Calculated properties

tetragonal NbGeAs (P4/nmm) by r2SCAN meta-GGA -> density 7.82 g/cm³, energy above competing phases 22 meV/atom, cohesive energy 4.90 eV/atom, states at Fermi level 0.31 per eV per atom
LaMg2N2 (P-3m1) by r2SCAN meta-GGA -> density 5.02 g/cm³, energy above competing phases 149 meV/atom, cohesive energy 4.31 eV/atom, states at Fermi level 0.26 per eV per atom
orthorhombic Tb2ReC2 (Pnma) by r2SCAN meta-GGA -> density 10.49 g/cm³, energy above competing phases -55 meV/atom, states at Fermi level 0.38 per eV per atom
tetragonal LaYO2Te (I4mm) by r2SCAN meta-GGA -> density 6.18 g/cm³, energy above competing phases 21 meV/atom, cohesive energy 6.46 eV/atom
orthorhombic Pt3S4 (Fmmm) by r²SCAN+rVV10 -> density 7.16 g/cm³, energy above competing phases 312 meV/atom, cohesive energy 4.56 eV/atom, states at Fermi level 0.45 per eV per atom
trigonal Al2SbTe (P-3m1) by r²SCAN+rVV10 -> density 4.12 g/cm³, energy above competing phases 47 meV/atom, cohesive energy 3.49 eV/atom
monoclinic NaW3Te3 (C2/m) by r²SCAN+rVV10 -> density 8.66 g/cm³, energy above competing phases 38 meV/atom, cohesive energy 5.09 eV/atom
RaPbO3 (I4/mcm) by r2SCAN meta-GGA -> density 9.77 g/cm³, energy above competing phases -28 meV/atom, cohesive energy 4.38 eV/atom, states at Fermi level 0.05 per eV per atom
trigonal Li5Ni2Si2 (P-3m1) by r2SCAN meta-GGA -> density 3.00 g/cm³, energy above competing phases 59 meV/atom, cohesive energy 3.24 eV/atom, states at Fermi level 0.36 per eV per atom
tetragonal ScZrN2 (P4/mmm) by r2SCAN meta-GGA -> density 5.83 g/cm³, energy above competing phases -7 meV/atom, cohesive energy 6.92 eV/atom, states at Fermi level 0.21 per eV per atom
hexagonal V4N5 (P6_3/mmc) by DFT (PBEsol) -> density 6.07 g/cm³, energy above competing phases 79 meV/atom, states at Fermi level 0.62 per eV per atom
K2(NO3)(N3) (Pmn21) by r²SCAN+rVV10 -> density 2.32 g/cm³, energy above competing phases 63 meV/atom, cohesive energy 4.01 eV/atom
tetragonal BeMnO2 (I-42d) by r²SCAN+U -> density 4.21 g/cm³, energy above competing phases 64 meV/atom
rhombohedral Ti6Be2BC6 (R-3m) by DFT (PBEsol) -> density 4.55 g/cm³, energy above competing phases 95 meV/atom, states at Fermi level 0.20 per eV per atom
WAl4 (Cm) by r2SCAN meta-GGA -> density 6.12 g/cm³, energy above competing phases 34 meV/atom, cohesive energy 4.62 eV/atom, states at Fermi level 0.33 per eV per atom; vs expt.: density = 6.04 g/cm³ (X-ray)
rhombohedral GdBiFe2O6 (R3) by r2SCAN meta-GGA -> density 7.93 g/cm³, cohesive energy 5.35 eV/atom
tetragonal CaCu2Ga8 (I4/mmm) by r2SCAN meta-GGA -> density 6.26 g/cm³, energy above competing phases 8 meV/atom, cohesive energy 3.21 eV/atom, states at Fermi level 0.26 per eV per atom
monoclinic ThZrTe6 (Pm) by r²SCAN+D4 -> density 6.78 g/cm³, energy above competing phases 38 meV/atom
tetragonal Mg3NiO4 (I4/mmm) by r²SCAN+U+rVV10 -> density 4.43 g/cm³, energy above competing phases -4 meV/atom
cubic perovskite strontium manganese trioxide by r²SCAN+U -> density 5.78 g/cm³, energy above competing phases 40 meV/atom
orthorhombic Ga2GeO5 (Pnnm) by r2SCAN meta-GGA -> density 4.93 g/cm³, energy above competing phases 14 meV/atom, cohesive energy 4.94 eV/atom; vs expt.: density = 4.98 g/cm³
cubic AuHg3 (Pm-3m) by r2SCAN meta-GGA -> density 15.19 g/cm³, energy above competing phases 152 meV/atom, cohesive energy 1.05 eV/atom, states at Fermi level 0.39 per eV per atom
tetragonal CaCo2B2 (I4/mmm) by r2SCAN meta-GGA -> density 4.83 g/cm³, cohesive energy 5.11 eV/atom, states at Fermi level 0.158 per eV per atom
chalcopyrite copper aluminum selenide by r2SCAN meta-GGA -> density 4.77 g/cm³, energy above competing phases -37 meV/atom, cohesive energy 3.89 eV/atom; vs expt.: density = 4.7 g/cm³ (chalcopyrite)
hexagonal Ba6NiIn2 (P-62m) by DFT (PBEsol) -> density 5.26 g/cm³, states at Fermi level 1.22 per eV per atom
monoclinic yttrium monocarbide (YC) (C2/m) by vdW-DF3-opt2 -> density 4.72 g/cm³, energy above competing phases 85 meV/atom, states at Fermi level 0.66 per eV per atom
TlNi3ScHf3Te8 (Pm) by r2SCAN meta-GGA -> density 6.50 g/cm³, energy above competing phases 31 meV/atom, cohesive energy 4.44 eV/atom
tetragonal Sm2IrO6 (I4_1/a) by r2SCAN meta-GGA -> density 7.89 g/cm³, energy above competing phases 90 meV/atom, states at Fermi level 0.00 per eV per atom
hexagonal HfTiSi (P-62m) by r2SCAN meta-GGA -> density 8.23 g/cm³, energy above competing phases -28 meV/atom, cohesive energy 6.04 eV/atom, states at Fermi level 0.42 per eV per atom
rhombohedral CsLaCd2Te2S2 (R-3m) by r²SCAN+rVV10 -> density 4.99 g/cm³, energy above competing phases 50 meV/atom, cohesive energy 3.69 eV/atom
TiV2O7 (R-3) by r²SCAN+U -> density 2.79 g/cm³, energy above competing phases -17 meV/atom
Ni4Be4P (R3m) by r2SCAN meta-GGA -> density 5.83 g/cm³, cohesive energy 4.56 eV/atom, states at Fermi level 0.355 per eV per atom